| Formula | System | Functional | Remark | ⁷¹Ga quadrupole coupling constant (C_Q) [MHz] | Asymmetry η$_{Q}$ of the quadrupole coupling tensor |
|---|---|---|---|---|---|
| amorphous InGaZnO4 | Ga atom (bonded to 4 O; 3.34 Å from the defect) at an O vacancy holding one H (charge -1; as H on metal; the missing O was bonded to 1 In, 1 Ga and 2 Zn; nearest metals Ga at 2.0 Å, In at 2.1 Å, Zn at 2.3 Å, Zn at 2.4 Å and In at 3.6 Å) | r2SCAN | such values missed their lab check; a learned potential made the glass; it may ionize in a larger cell; metals trap two of the electrons, and in HSE06 such forms are almost never as stable as charge +1 | -17.2 | 0.52 |